Calculated properties

r2SCAN+SOC predicts that a neutral nitrogen vacancy (site 3 of 4) in TaNb4CN4 in I4mm (50-atom cell, from the pure elements) (remark: doubtful: it includes the strain energy of another functional's geometry) has a defect formation energy of 1.5 eV.
PBEsol predicts that the TiW (010) surface in Cmme (6.8 Å film) has a surface energy per unit area of 2.7 J/m2.